DD-PBE0 on HSE06 geometries gives Os on Ti's site in rutile TiO2 in P42/mnm (charge +2, spin 1, about C2h symmetry, nucleus: Ti with 6 O at 1.84 to 2.09 Å, 3.05 Å from the atom with the most spin, mean of 2 alike) an integrated spin magnetization in the atom's Voronoi volume of 0.010 electrons.
PBEsol on HSE06 geometries predicts that an interstitial Cu atom complexed with Si-site Sn (Cu<sub>i</sub>–Sn<sub>Si</sub>) in alpha-quartz SiO<sub>2</sub> in P3<sub>2</sub>21 (charge +2, spin 1/2, about C1 symmetry, nucleus: Cu with 4 O at 1.87 to 2.22 Å, part of the defect and with the most spin) has an integrated spin magnetization in the atom's Voronoi volume of 0.610 electrons.
DD-PBE0 on HSE06 geometries predicts that Si-site Sc complexed with Si-site Mg (Sc<sub>Si</sub>–Mg<sub>Si</sub>) in 4H-SiC (4H polytype, charge +1, spin 2, on the hexagonal site of Si and the quasi-cubic site of Si, about Cs symmetry, nucleus: Si with 4 C at 1.86 to 1.89 Å, 5.98 Å from the atom with the most spin, mean of 2 alike) (remark: the ground state is unsure) has an integrated spin magnetization in the atom's Voronoi volume of 0.006 electrons.
r2SCAN on HSE06 geometries predicts that Si-site Y (Y<sub>Si</sub>) in zinc-blende SiGe in F-43m (an ordered alloy, charge 0, spin 1/2, about Cs symmetry, nucleus: Si with 4 Ge at 2.37 to 2.42 Å, 2.37 Å from the atom with the most spin, mean of 2 alike) (remark: sensitive to the k-mesh) has an integrated spin magnetization in the atom's Voronoi volume of 0.015 electrons.
hybrid DFT (HSE06) gives F on O's site next to F on O's site in cubic Y2O3 in Ia-3 (charge +1, spin 1/2, about C1 symmetry, nucleus: F with 4 Y at 2.28 to 2.49 Å, part of the defect, 2.32 Å from the atom with the most spin) (remark: this charge is never the stable one) an integrated spin magnetization in the atom's Voronoi volume of 0.095 electrons, a site-projected net spin of s character (PAW sphere) of 0.002 electrons and a PAW-sphere p spin population of the atom of 0.010 electrons.
PBEsol on HSE06 geometries predicts that La-site Y (Y<sub>La</sub>) in hexagonal La<sub>2</sub>O<sub>3</sub> in P-3m1 (charge +1, spin 1/2, about C1 symmetry, nucleus: La with 7 O at 2.33 to 2.80 Å, 2.8 Å from the atom with the most spin) has an integrated spin magnetization in the atom's Voronoi volume of -0.005 electrons.
DD-PBE0 on HSE06 geometries predicts that Hf-site Ti complexed with O-site C (Ti<sub>Hf</sub>–C<sub>O</sub>) in monoclinic HfO<sub>2</sub> (charge +1, spin 1/2, on the O site with 3 Hf at a mean 2.08 Å, about C1 symmetry, nucleus: Ti with 1 C at 1.96 Å and 6 O at 1.99 to 2.23 Å, part of the defect, 1.96 Å from the atom with the most spin) (remark: this charge is never the stable one) has an integrated spin magnetization in the atom's Voronoi volume of 0.091 electrons.
PBEsol on HSE06 geometries predicts that O-site F complexed with O-site F (F<sub>O</sub>–F<sub>O</sub>) in sinoite (Si<sub>2</sub>N<sub>2</sub>O) (charge -1, spin 1/2, about Cs symmetry, nucleus: Si with 3 N at 1.74 to 1.77 Å, 2.94 Å from the atom with the most spin, mean of 2 alike) (remark: this charge is never the stable one) has an integrated spin magnetization in the atom's Voronoi volume of 0.030 electrons.